Calculated properties

Calculations on CuSnTe₂ [P2/m] with r2SCAN+rVV10 yield a 3d-projected electron count per Cu site in the occupied bands of 9.8, a mean energy of the filled copper 3d states measured from the Fermi level of -2.62 eV, a 5s-projected electron count per Sn site in the occupied bands of 1.7, a mean energy of the filled tin 5s states measured from the Fermi level of -6.67 eV, a 5p-projected electron count per Sn site in the occupied bands of 2.1 and a 5s-projected electron count per Te site in the occupied bands of 1.8.
With r2SCAN meta-GGA, we obtain for LaCoHf2N4 [Cmcm] a 5d-projected electron count per La site in the occupied bands of 1.5, a mean energy of the filled lanthanum 5d states measured from the Fermi level of -3.91 eV, a 4f-projected electron count per La site in the occupied bands of 0.3, a mean energy of the filled lanthanum 4f states measured from the Fermi level of -2.69 eV, a 3d-projected electron count per Co site in the occupied bands of 7.4 and a mean energy of the filled cobalt 3d states measured from the Fermi level of -2.86 eV.
With r2SCAN meta-GGA, we obtain for Y₂MgRh₄Ga₃ [P4̄m2] a 4d-projected electron count per Y site in the occupied bands of 1.8, a mean energy of the filled yttrium 4d states measured from the Fermi level of -2.61 eV, a 4d-projected electron count per Rh site in the occupied bands of 8.5, a mean energy of the filled rhodium 4d states measured from the Fermi level of -2.45 eV, a 4s-projected electron count per Ga site in the occupied bands of 1.2 and a mean energy of the filled gallium 4s states measured from the Fermi level of -7.05 eV.
Calculations on HfPdGa₂ [P4/mmm] with r2SCAN meta-GGA yield a 4p-projected electron count per Ga site in the occupied bands of 2.1 and a mean energy of the filled gallium 4p states measured from the Fermi level of -3.59 eV.
With r2SCAN meta-GGA, we obtain for La3NS3 [Pnma] a 3p-projected electron count per S site in the occupied bands of 4.7 and a DOS-weighted average of E − E_VBM over occupied S 3p states of -1.89 eV.
With r2SCAN+rVV10, we obtain for Rb₄RhSbCl₁₂ [P4/mmm] a 5p-projected electron count per Sb site in the occupied bands of 2.2, a 3p-projected electron count per Cl site in the occupied bands of 5.5 and a DOS-weighted average of E − E_VBM over occupied Cl 3p states of -3.01 eV.
Calculations on Ba6Pd2AgAu [R3] with r2SCAN meta-GGA yield a 5d-projected electron count per Au site in the occupied bands of 9.8 and a mean energy of the filled gold 5d states measured from the Fermi level of -4.79 eV.
With r2SCAN+U, we obtain for ZnVO3 [P-1] a 3d-projected electron count per Zn site in the occupied bands of 9.9, a DOS-weighted average of E − E_VBM over occupied Zn 3d states of -5.76 eV, a 3d-projected electron count per V site in the occupied bands of 2.9, a DOS-weighted average of E − E_VBM over occupied V 3d states of -3.51 eV, a 2p-projected electron count per O site in the occupied bands of 5.0 and a DOS-weighted average of E − E_VBM over occupied O 2p states of -4.01 eV.
With r2SCAN meta-GGA, we obtain for rock salt ruthenium monohydride a 4d-projected electron count per Ru site in the occupied bands of 7.3, a mean energy of the filled ruthenium 4d states measured from the Fermi level of -3.19 eV, a 1s-projected electron count per H site in the occupied bands of 1.0 and a mean energy of the filled hydrogen 1s states measured from the Fermi level of -8.54 eV.
With r2SCAN meta-GGA, we obtain for Hf₃Zr₃FeTe₂ [P6̄2m] a 5s-projected electron count per Te site in the occupied bands of 1.6, a mean energy of the filled tellurium 5s states measured from the Fermi level of -13.34 eV, a 5p-projected electron count per Te site in the occupied bands of 4.2 and a mean energy of the filled tellurium 5p states measured from the Fermi level of -5.27 eV.
With r2SCAN+rVV10, we obtain for Tl8TeCl6 [R-3] a 6s-projected electron count per Tl site in the occupied bands of 1.8, a DOS-weighted average of E − E_VBM over occupied Tl 6s states of -4.54 eV, a 6p-projected electron count per Tl site in the occupied bands of 0.9, a 5s-projected electron count per Te site in the occupied bands of 1.7, a DOS-weighted average of E − E_VBM over occupied Te 5s states of -9.79 eV and a 5p-projected electron count per Te site in the occupied bands of 4.4.
Calculations on La₃Au [Pnma] with r2SCAN meta-GGA yield a 5d-projected electron count per La site in the occupied bands of 2.2, a mean energy of the filled lanthanum 5d states measured from the Fermi level of -1.18 eV, a 4f-projected electron count per La site in the occupied bands of 0.1, a mean energy of the filled lanthanum 4f states measured from the Fermi level of -1.26 eV, a 5d-projected electron count per Au site in the occupied bands of 9.4 and a mean energy of the filled gold 5d states measured from the Fermi level of -5.15 eV.
Calculations on CsLiHgF₄ [P2₁/m] with r2SCAN meta-GGA yield a 5p-projected electron count per Cs site in the occupied bands of 5.9, a DOS-weighted average of E − E_VBM over occupied Cs 5p states of -5.24 eV, a 5d-projected electron count per Hg site in the occupied bands of 9.9, a DOS-weighted average of E − E_VBM over occupied Hg 5d states of -3.51 eV, a 2p-projected electron count per F site in the occupied bands of 5.8 and a DOS-weighted average of E − E_VBM over occupied F 2p states of -1.67 eV.
With r2SCAN+rVV10, we obtain for Cs₃KTh₂Te₆ [C2/m] a 5p-projected electron count per Cs site in the occupied bands of 6.0, a DOS-weighted average of E − E_VBM over occupied Cs 5p states of -8.52 eV, a 3p-projected electron count per K site in the occupied bands of 6.0, a DOS-weighted average of E − E_VBM over occupied K 3p states of -13.14 eV, a 6d-projected electron count per Th site in the occupied bands of 2.4 and a 5f-projected electron count per Th site in the occupied bands of 0.6.
With r2SCAN+U, we obtain for Y₃UO₇ [Cmcm] a 2p-projected electron count per O site in the occupied bands of 4.8 and a DOS-weighted average of E − E_VBM over occupied O 2p states of -3.10 eV.
With r2SCAN meta-GGA, we obtain for Sr₂PdAg₃Sn₄ [P4̄m2] a 4d-projected electron count per Pd site in the occupied bands of 9.4, a mean energy of the filled palladium 4d states measured from the Fermi level of -3.01 eV, a 4d-projected electron count per Ag site in the occupied bands of 9.8, a mean energy of the filled silver 4d states measured from the Fermi level of -5.31 eV, a 5s-projected electron count per Sn site in the occupied bands of 1.6 and a mean energy of the filled tin 5s states measured from the Fermi level of -7.37 eV.